First-principles data

At the HSE06 level, the complex formed by a H interstitial defect and N substituting for O in monoclinic zirconia (charge -1, spin 1/2, on the O site with 3 Zr at a mean 2.09 Å, about C1 symmetry, nucleus: Zr with 7 O at 2.09 to 2.27 Å, 3.3 Å from the atom with the most spin) (remark: hardly checked against measurements for such a metal; this charge is never the stable one; the orbital term is left out, and may be large; the isotropic part lacks core polarization) shows a ⁹¹Zr dipolar hyperfine term T (A∥ = a_iso + 2T) of -6.60 MHz.

At the PBEsol on HSE06 geometries level, F substituting for O in HZO (Pc) (polar orthorhombic phase, Hf and Zr in alternate (001) planes, charge 0, spin 1/2, on the O site with 1 Hf and 2 Zr at a mean 2.11 Å, about C1 symmetry, nucleus: Zr with 6 O at 2.11 to 2.39 Å and 1 F at 2.20 Å, with the most spin) (remark: hardly checked against measurements for such a metal; the orbital term is left out, and may be large; the isotropic part lacks core polarization) shows a ⁹¹Zr dipolar hyperfine term T (A∥ = a_iso + 2T) of -11.3 MHz.